Calculated properties

Mn-Fe-Co-Pd compound MnFeCo3Pd3 in C2/m
functional: DFT (PBEsol)
density: 10.02 g/cm³
mean distance to the nearest neighbour: 2.595 Å
lattice constant a: 7.298 Å
lattice constant b: 7.379 Å
lattice constant c: 5.215 Å
β of the conventional cell: 134.3 °

Nd-Pd-Pb compound NdPdPb2 in Cmcm
functional: DFT (PBEsol)
density: 10.45 g/cm³
mean distance to the nearest neighbour: 2.865 Å
lattice constant a: 4.453 Å
lattice constant b: 20.14 Å
lattice constant c: 4.716 Å
mean distance from Pb to its 3 nearest neighbours: 2.793 Å

BeGeAs2 in I-42d
functional: r2SCAN meta-GGA
density: 4.850 g/cm³
mean distance to the nearest neighbour: 2.303 Å
lattice constant a: 5.404 Å
lattice constant c: 10.86 Å
mean distance from Be to its 4 nearest neighbours: 2.259 Å

Co3RuNi2Ga6 in I4mm
functional: DFT (PBEsol)
density: 9.418 g/cm³
mean distance to the nearest neighbour: 2.483 Å
lattice constant a: 4.115 Å
lattice constant c: 16.94 Å
mean distance from Co to its 8 nearest neighbours: 2.491 Å
mean distance from Ru to its 8 nearest neighbours: 2.523 Å

In3TeSeS2 in P-1
functional: r2SCAN meta-GGA
density: 5.761 g/cm³
mean distance to the nearest neighbour: 2.716 Å
lattice constant a: 6.816 Å
lattice constant b: 7.892 Å
lattice constant c: 7.979 Å
mean distance from Se to its 4 nearest neighbours: 2.797 Å

InLaCa2Se3S in Pm
functional: r2SCAN meta-GGA
density: 4.494 g/cm³
mean distance to the nearest neighbour: 2.952 Å
lattice constant a: 7.331 Å
lattice constant b: 4.272 Å
lattice constant c: 7.505 Å
β of the conventional cell: 108.6 °

Gd-Ni-Al-Ga compound Gd3Ni3AlGa2 in Amm2
functional: DFT (PBEsol)
density: 8.570 g/cm³
mean distance to the nearest neighbour: 2.653 Å
lattice constant a: 3.867 Å
lattice constant b: 11.91 Å
lattice constant c: 6.850 Å
mean distance from Al to its 12 nearest neighbours: 2.901 Å

AlMgZnSbO6 in R3
functional: DFT (PBEsol)
density: 5.489 g/cm³
mean distance to the nearest neighbour: 1.950 Å
lattice constant a: 5.107 Å
lattice constant c: 13.44 Å
mean distance from Zn to its 3 nearest neighbours: 1.994 Å
mean distance from Mg to its 3 nearest neighbours: 2.020 Å

La2SeS3 in Pc
functional: HSE06 hybrid DFT
density: 5.291 g/cm³
mean distance to the nearest neighbour: 2.693 Å
lattice constant a: 8.282 Å
lattice constant b: 4.149 Å
lattice constant c: 8.274 Å
β of the conventional cell: 90.19 °

SnPb3Se2Te2 in Fmm2
functional: r2SCAN meta-GGA
density: 7.366 g/cm³
mean distance to the nearest neighbour: 3.007 Å
lattice constant a: 8.944 Å
lattice constant b: 12.65 Å
lattice constant c: 9.196 Å
mean distance from Pb to its 6 nearest neighbours: 3.202 Å

Cd-Au-In-Sn compound Cd2Au2InSn in P-4m2
functional: r2SCAN meta-GGA
density: 10.11 g/cm³
mean distance to the nearest neighbour: 2.831 Å
mean distance from Sn to its 4 nearest neighbours: 2.829 Å
mean distance from In to its 4 nearest neighbours: 2.836 Å

CuScBaTe2Se in Cmc21
functional: r2SCAN meta-GGA
density: 5.694 g/cm³
mean distance to the nearest neighbour: 2.694 Å
lattice constant a: 4.227 Å
lattice constant b: 14.59 Å
lattice constant c: 10.97 Å
mean distance from Te to its nearest neighbour: 2.622 Å

Fe-Sn-Pb compound Fe2SnPb3 in Fmm2
functional: r2SCAN meta-GGA
density: 10.61 g/cm³
mean distance to the nearest neighbour: 2.870 Å
lattice constant a: 5.465 Å
lattice constant b: 9.814 Å
lattice constant c: 9.944 Å
mean distance from Sn to its 15 nearest neighbours: 3.363 Å

Mo3TaSe4S2Te2 in Cm
functional: r2SCAN+D3(BJ)
density: 7.108 g/cm³
mean distance to the nearest neighbour: 2.506 Å
lattice constant a: 26.96 Å
lattice constant b: 3.363 Å
lattice constant c: 5.820 Å
β of the conventional cell: 102.2 °

Sr3Ca3Ga4P8 in C2
functional: HSE06 hybrid DFT
density: 3.544 g/cm³
mean distance to the nearest neighbour: 2.564 Å
lattice constant a: 12.91 Å
lattice constant b: 10.05 Å
lattice constant c: 6.571 Å
β of the conventional cell: 90.31 °

Ir-Rh-Ti-Al compound Ir6Rh6Ti3Al in Fmm2
functional: r2SCAN meta-GGA
density: 14.34 g/cm³
mean distance to the nearest neighbour: 2.677 Å
lattice constant a: 7.655 Å
lattice constant b: 7.674 Å
lattice constant c: 15.31 Å
mean distance from Al to its 12 nearest neighbours: 2.704 Å